DFT results

wurtzite-type AlN with calcium substituted on 16.7% and titanium on 16.7% of the cation sites ((0001) film at -1% biaxial strain, one quasi-random Al32Ca8Ti8N48 cell) was studied in PBEsol (remark: not checked against measurements), where its piezoelectrically stiffened longitudinal sound velocity along the c axis equals 8.79 km s⁻¹. MoO2Cl(ads) → MoOCl(ads) + O(ads) on the Mo(111) surface was studied in optB88-vdW//rev-vdW-DF2 (remark: the same calculation in rev-vdW-DF2 missed its lab check), where its ETS − EIS, with the adsorbed reactant as initial state equals 0.89 eV. Within ωB97M-V//ωB97X-D3(BJ), the gas-phase dissociation GaH2(OiPr) → GaH(OiPr) + H (remark: not checked against measurements) is found to have an energy required to break the bond at T = 0 K of 3.37 eV. An O atom (in OS; bonded to S, and to Ir of the surface) of reacted SOCl2 (split into OS (on Ir) and 2 × Cl (on Ir)) on clean Ir(111) (coverage 0.98 per nm²) was studied in r2SCAN ΔSCF on r2SCAN+rVV10 geometries (remark: not checked against measurements; other products may be lower), where its ΔEB(O 1s) relative to S-bonded O in SOCl2 gas with the surface's pre-adsorption work function added equals -3.51 eV, its initial-state contribution to the oxygen 1s chemical shift from oxygen bonded to sulfur in SOCl2 vapour, corrected by adding the adsorbate-free substrate's work function equals -0.02 eV and its final-state effect on the O 1s core-electron binding energy shift from O bonded to S in gaseous SOCl2, with energy scales aligned by adding the adsorbate-free surface's work function equals -3.49 eV. The removal of one surface atom as PtCl2(g) on Pt(111) + 15.0 Cl/nm² (adsorbed on the bare surface) (0.80 nm² cell) was studied in r2SCAN+rVV10 (remark: not checked against measurements; a rebuilt layer, which a real surface needn't reach; an upper bound), where its lowest-energy removal cost among the sites examined, any ligands taken off the surface equals 2.74 eV. Within scalar-relativistic MP2, an isolated pair of neutral Kr and Ru atoms (lowest electronic state found, head-on collision, by centre-of-mass energy) (remark: not checked against measurements; less sure, as one determinant describes the pair poorly) is found to have an internuclear separation at closest approach for E = 1 eV of 2.191 Å. P2 adsorbed on Al-terminated Al3Ti(110) was studied in rev-vdW-DF2 (remark: this method missed its lab check), where its energy of formation from PH3(g) and H2(g) equals -2.17 eV. the gas-phase dissociative electron attachment e⁻ + Zn(OEt)2 → Zn(OEt)⁻ + OEt was studied in PBE0-D3(BJ)//ωB97X-D3(BJ) (remark: not checked against measurements; a structure keeps a stray imaginary mode), where its thermodynamic energy threshold E_thr at 0 K equals 1.71 eV. Within scalar-relativistic r2SCAN, an isolated pair of neutral Be and Pb atoms (lowest electronic state found, spin-unrestricted) is found to have an expectation value of the total spin-squared operator S² at r = 1.6 Å of 2.09, an expectation value of the total spin-squared operator S² at r = 1.8 Å of 2.08, an expectation value of the total spin-squared operator S² at r = 2 Å of 2.08 and an expectation value of the total spin-squared operator S² at r = 2.2 Å of 2.10. Within r2SCAN + T-matrix and Boltzmann transport, substitutional Ta (Ta_Si) in silicon-I (charge -1, 2 unpaired electrons, no free-carrier scattering, 1e20 defects/cm³) (remark: this method missed its lab check on dopants that give free carriers; leaves out scattering by the defect's spin or reorientation) is found to have a mean inverse phonon lifetime at 1 THz from defect-induced force-constant changes alone of 0.18 ns⁻¹, a mean inverse phonon lifetime at 1.5 THz from defect-induced force-constant changes alone of 0.96 ns⁻¹, a mean inverse phonon lifetime at 2 THz from defect-induced force-constant changes alone of 3.5 ns⁻¹, a mean inverse phonon lifetime at 3 THz from defect-induced force-constant changes alone of 38 ns⁻¹, a mean inverse phonon lifetime at 4 THz from defect-induced force-constant changes alone of 210 ns⁻¹ and a mean inverse phonon lifetime at 6 THz from defect-induced force-constant changes alone of 100 ns⁻¹. Within r2SCAN-D4//ωB97X-D3(BJ), the gas-phase ion-pair formation e⁻ + SiH2(PMe3) → SiH2⁻ + PMe3⁺ + e⁻ (remark: not checked against measurements) is found to have a thermodynamic energy threshold E_thr at 0 K of 8.06 eV. the surface step RuCl2* + H* ⟶ RuCl* + HCl* on RuAl(100) terminated by Al was studied in harmonic transition-state theory on r2SCAN+rVV10//rev-vdW-DF2 (remark: the same calculation in rev-vdW-DF2 missed its lab check on barriers; only an estimate, as no saddle converged), where its log10 of the site-normalized forward rate constant in s⁻¹ at unit coverages, 200 °C equals -3.0, its log10 of the site-normalized forward rate constant in s⁻¹ at unit coverages, 300 °C equals 0.0, its log10 of the site-normalized forward rate constant in s⁻¹ at unit coverages, 400 °C equals 2.1 and its log10(k_rev/s⁻¹) at 300 °C, per site at unit coverages equals 10.9. Within HSE06, a threefold-coordinated Ga atom with one dangling bond and three As neighbours, near the interface between Al2O3 and In0.5Ga0.5As(110) (1.1 Å into the In0.5Ga0.5As from interface 1, the upper (110) face of In0.5Ga0.5As against Al2O3) (remark: one site in one model) is found to have a total spin moment in charge state 0 of 1 Bohr magnetons, a minimum bond length at the Ga atom (Ga–As bond), charge state 0 of 2.462 Å, an IAO partial charge on Ga (charge state 0) of -0.04 e and a largest Hirshfeld atomic magnetic moment, on Ga, in charge state 0 of 0.36 Bohr magnetons. Within optB86b-vdW, a bilayer of α-In2Se3-type Ga2Se3 (fourfold side down) in AbBcA BaAcB stacking (sites lettered from the bottom, anions in capitals) (remark: not checked against measurements; rough, as the gap is nearly or fully closed) is found to have a vacuum-aligned VBM (upper-side vacuum) of -6.141 eV and a CBM energy referenced to the top-surface vacuum level of -6.080 eV. An O atom (bonded to 3 In and 1 Zn; 2.99 Å from the defect) at an O vacancy holding one H (charge +1; as H on metal; the missing O was bonded to 2 In and 1 Zn; nearest metals In at 2.0 Å, Zn at 2.1 Å, In at 2.2 Å, In at 3.1 Å and Zn at 3.7 Å) in amorphous In-Zn-O with In:Zn = 1:1 was studied in HSE06 on r2SCAN geometries (remark: such values missed their lab check; a learned potential made the glass), where its nuclear quadrupole coupling constant C_Q of ¹⁷O equals 2.12 MHz. AlMe3 adsorbed on bare β-Ga2O3(010) (coverage 0.73 per nm², reacted: split into AlC2H6 (on Ga and O) and CH3 (on Ga), 1 Al-C bond opened) was studied in HSE06-D3//r2SCAN+rVV10 (remark: not checked against measurements; counts from the monomer, though the vapour can be largely dimers; the surface is metastable, as it has a lower form; other products may be lower), where its reactive adsorption energy relative to the gas-phase molecule (negative = exothermic) equals -4.85 eV. The reaction RuCp2 → Ru(C5H5)* + C5H5* (RuCp2 = bis(cyclopentadienyl)ruthenium) on bare NiAl(110) surface (0.92 nm² cell) was studied in r2SCAN+rVV10 (remark: this method missed its lab check on barriers; a higher saddle may lie on the way; a lower path may exist; other bonds change too; the saddle covers only part of the step), where its ΔE‡ (from the adsorbed state) equals 1.58 eV and its apparent barrier (transition state vs. separated reactants) equals 0.93 eV. Within transition-state theory on r2SCAN+rVV10, the reaction H* + H* → H2(g) (recombinative desorption) at two bonded surface atoms (Al-H and N-H) on otherwise clean AlN(11-20) (1.07 nm² cell) (remark: this method missed its lab check on barriers) is found to have a log10 k (k in s⁻¹) at 1100 °C of 7.8, a log10 k (k in s⁻¹) at 1350 °C of 8.6 and a log10 k (k in s⁻¹) at 1600 °C of 9.2. Within B2GP-PLYP-D3(BJ)//ωB97X-D3(BJ), gaseous Ru(CO)2 (name: dicarbonylruthenium) (remark: not checked against measurements; an electronic state is unsure) is found to have a vertical EA of 1.03 eV. A C atom (bonded to 3 Si at 1.78 to 1.79 Å; 2.1 Å from the defect's centre; 3.1 Å into the 4H-SiC from the interface at the C face (000-1) of 4H-SiC) at a Si vacancy (charge -3; spin moment 1 μB; 3.9 Å into the 4H-SiC from the interface at the C face (000-1) of 4H-SiC) in a stack of SiO2 on the polar faces of 4H-SiC (model 4) was studied in PBEsol ΔSCF on HSE06 geometries (remark: atoms' shifts narrowly missed their lab check; one small model of the interface), where its C 1s initial-state shift referenced to the same atom without the defect equals -2.50 eV and its final-state component of the C 1s CLS vs. the same atom in the defect-free cell equals -0.34 eV. Within HSE06, oxygen vacancy (V_O) close to the interface between amorphous Al2O3 and amorphous In3GaZn2O8 (0.4 Å into the amorphous In3GaZn2O8 from interface 1, total charge +1, reaction: H in the O vacancy → the vacancy + H on a nearby anion) (remark: one path at one site in one model; not checked against measurements) is found to have an Ea,fwd of 1.71 eV, a backward barrier of 1.61 eV and a reaction energy of 0.10 eV. the reaction 4 Al(CH3)3(g) + RhCl3(g) → RhAl(s) + 3 Al(CH3)2Cl(g) + 6 CH3(g) was studied in ωB97M-V with measured sublimation enthalpies and rev-vdW-DF2's formation energy of the solid (remark: this method missed its lab check), where its 298 K reaction enthalpy equals 1.18 eV. Within r2SCAN on HSE06 geometries, an Al-on-Si substitution neighboring the O interstitial (Al_Si–O_i) in 4H-silicon carbide (4H polytype, charge 0, spin 1/2, on the quasi-cubic site of Si, about Cs symmetry, nucleus: C with 3 Si at 1.86 to 1.88 Å and 1 Al at 1.97 Å, 3.07 Å from the atom with the most spin) (remark: in a test radical the isotropic part was over 25% off the all-electron value) is found to have a ¹³C isotropic hyperfine parameter a_iso of 34.5 MHz and an axial component b of the carbon-13 hyperfine tensor (A∥ = a + 2b) of 5.59 MHz. Within B3LYP-D4/C-PCM, the first intermediate in the aqueous cleavage of the Si-N bond of Si(NH2)2F-NHSiH3 (a cluster model of silicon nitride) by water (3 further explicit waters, in pure water, associative path; at this point: adduct) is found to have a Si(central)–N(leaving) bond length of 1.732 Å, an internuclear separation R(Si–O) of the new bond of 2.038 Å and a ∠(new bond, bond to LG) of 87 deg.